Calculated properties

LDA predicts that Pb2SBr2 (#166) has a theoretical band gap of 1.28 eV.